DFT results

Compound, Symmetry, Theory, Remark, Bulk over shear modulus, Longitudinal sound speed [km/s], Transverse sound speed [km/s], Mean sound speed [km/s], Debye temperature [K], Minimum lattice thermal conductivity [W/(m K)]
Sc2IrPt3Si4, P-4m2, DFT-r2SCAN, "metallic, and in good metals electrons carry most of the heat", 2.95, 5.17, 2.50, 2.81, 332, 0.89